When LiGeTe2 (P-1) is calculated with an optimally tuned hybrid with spin-orbit coupling, the calculated Eg is 1.35 eV.